Computed values

With transition-state theory on r2SCAN+rVV10, we obtain for the reaction HfCp2Me2 → C12H15Hf* + H* (by C-H scission; HfCp2Me2 = bis(cyclopentadienyl)dimethylhafnium) at a full inhibitor layer of trimethoxy(propyl)silane (bound by Si(nPr)(OMe)3 → SiC6H15O3* + ½ H2; 1.9 per nm²) on clean Ru(0001) surface (lateral cell area 1.57 nm², under 10 Pa of gas) (remark: not checked against measurements; an unconfirmed saddle; assumes that the H is carried off; the inhibitors move aside, over an unknown barrier; with estimated vibrations) a log10(net TOF / s⁻¹) at 150 °C, without competing reactions of -5.9, a log10(net TOF / s⁻¹) at 250 °C, without competing reactions of -5.4 and a log10(net TOF / s⁻¹) at 350 °C, without competing reactions of -5.1.
With transition-state theory on rev-vdW-DF2//r2SCAN+rVV10, we obtain for the reaction MoCl5 → MoCl5* (between the inhibitors) at a full inhibitor layer of butanethiol (bound by BuSH → C4H9S* + ½ H2; 6.1 per nm²), less one molecule per cell, on bare W(110) (1.48 nm² cell, gas at 10 Pa) (remark: not checked against measurements; from a constrained structure, not a true saddle; the adsorbed precursor is ionized, so this holds only at about one per cell; the inhibitors move aside, over an unknown barrier; the reference layer relaxed to a lower form; the top may be a constrained point on the way into the layer; with estimated vibrations) an Arrhenius activation energy at 400 °C, relative to the adsorbed state of 0.82 eV and a lg(k/s⁻¹) for the reaction starting from the adsorbed state, 400 °C of 6.0.
With transition-state theory on rev-vdW-DF2//r2SCAN+rVV10, we obtain for the reaction [C6H6N]* + Ru(acac)2(CO)2 → acac* + [C6H6N]Ru(acac)(CO)2 (Ru(acac)2(CO)2 = bis(acetylacetonato)dicarbonylruthenium) at a full inhibitor layer of aniline (bound by aniline → C6H6N* + ½ H2; 5.4 per nm²), less one molecule per cell, on clean Cu(111) surface (lateral cell area 1.48 nm², under 10 Pa of gas) (remark: not checked against measurements; a surface atom is drawn up, over an unknown barrier; an inhibitor lifts off the surface, over an unknown barrier; from a constrained structure, not a true saddle; the final products' energy is unknown; with estimated vibrations) a log10(net TOF / s⁻¹) at 150 °C, without competing reactions of -31.1, a log10(net TOF / s⁻¹) at 250 °C, without competing reactions of -25.6 and a log10(net TOF / s⁻¹) at 350 °C, without competing reactions of -21.8.
Calculations on the reaction [C8H17S]* + HfCp(NMe2)3 → NMe2* + [C8H17S]Hf(C5H5)(NMe2)2 (HfCp(NMe2)3 = (cyclopentadienyl)tris(dimethylamido)hafnium) at a full inhibitor layer of 1-octanethiol (bound by OctSH + OH* → C8H17S* + H2O; 4.2 per nm²), less one molecule per cell, on a-HfO₂ with an OH site density of 6.7 sites/nm² (1.19 nm² supercell) with r2SCAN+rVV10 (remark: not checked against measurements; one patch of a glass that a learned potential made) yield an energy change of reaction from isolated reactants to adsorbed products of -0.46 eV.
With r2SCAN+rVV10, we obtain for the reaction Si-H* + Ge2H6 → Si-GeH3* + GeH4 on Si(110) surface with each topmost Si atom capped by one hydrogen atom (1.25 nm² supercell) a d_TS(H–Ge) of the bond formed in the reaction of 1.68 Å, a d_TS(Ge–Si) of the bond formed in the reaction of 3.23 Å, a d_TS(Si–H) of the bond cleaved in the reaction of 1.97 Å, a Ge-Ge distance at the transition state, for a bond that the reaction breaks of 2.79 Å and a TS imaginary frequency (lower bound) of 479 cm⁻¹.
With r2SCAN+rVV10, we obtain for the reaction [C8H17O3P]H* + HfCl4 → [C8H17O3P]HfCl3* + HCl at a full inhibitor layer of octylphosphonic acid (bound by OctPO3H2 + OH* → PC8H18O3* + H2O; 4.1 per nm²), less one molecule per cell, on a-SiO₂ with an OH site density of 4.1 sites/nm² (1.45 nm² supercell) (remark: not checked against measurements; a higher saddle may lie on the way; from a constrained structure, not a true saddle; one patch of a glass that a learned potential made; the products lie above the transition state; the reference layer relaxed to a lower form; the slab has a lower form) an E_TS − E(separated reactants) of -0.33 eV.
Calculations on dimethylbis(methylcyclopentadienyl)hafnium adsorbed on bare TiN(100) (1.78 nm² cell, gas at 10 Pa) with transition-state theory on rev-vdW-DF2//r2SCAN+rVV10 (remark: not checked against measurements) yield a base-10 logarithm of the equilibrium fractional coverage of the intact adsorbate at 250 °C, without reactions of -5.5.
Calculations on the reaction MoF6 → MoF4* + F* + F* at a full inhibitor layer of 3-hexyne (bound by hexyne → C6H9* + ½ H2; 3.3 per nm²) on clean Mo(110) surface (1.54 nm² supercell) with r2SCAN+rVV10 (remark: not checked against measurements; the inhibitors move aside, over an unknown barrier; the top is only an upper limit; the top may be a constrained point on the way into the layer) yield an E_TS − E(separated reactants) of -0.90 eV.
With transition-state theory on HSE06-D3(BJ)//r2SCAN+rVV10, we obtain for the reaction Ru(tmm)(CO)3 → Ru(tmm)(CO)2* + CO (Ru(tmm)(CO)3 = tricarbonyl(trimethylenemethane)ruthenium) at a full inhibitor layer of 3-hexyne (bound by hexyne + H* → C6H11*; 2.7 per nm²), less one molecule per cell, on a-MoO₃ with 4.1 OH/nm² (Mo native oxide model) (lateral cell area 1.46 nm², under 10 Pa of gas) (remark: not checked against measurements; an unconfirmed saddle; one patch of a glass that a learned potential made; with estimated vibrations) a lg(k_rev/s⁻¹), T = 250 °C of 10.7 and a log10 of the probability of reaction per gas-surface collision at 250 °C of -16.4.
Calculations on the reaction MoCl5 → MoCl4* + Cl* at a full inhibitor layer of phenylphosphonic acid (bound by PhPO3H2 + OH* → PC6H6O3* + H2O; 3.6 per nm²), less one molecule per cell, on a-Al₂O₃ with an OH site density of 7.2 sites/nm² (lateral cell area 1.11 nm², under 10 Pa of gas) with transition-state theory on r2SCAN+rVV10 (remark: not checked against measurements; an unconfirmed saddle; one patch of a glass that a learned potential made; the reference layer relaxed to a lower form; the slab has a lower form; with estimated vibrations) yield a log10 of the forward prefactor in s⁻¹ at 400 °C, with the adsorbed state as the initial state of 13.0 and a lg(k/s⁻¹) for the reaction starting from the adsorbed state, 400 °C of -2.3.